First-principles data

| compound | symmetry | case | theory | remark | average outward movement of the atoms coordinating the defect site [Å] |
|---|---|---|---|---|---|
| rhombohedral Al₇Ag₂Mg₃ | No. 166 | neutral Al_Ag, supercell of 48 atoms | DFT (r2SCAN) | doubtful: a label or description may not fit the structure that was computed | 0.033 |
| trigonal W₂Nb₂S₇Te | No. 156 | neutral S_W (site 2 of 2), supercell of 36 atoms | r2SCAN+D3(BJ) | - | 0.078 |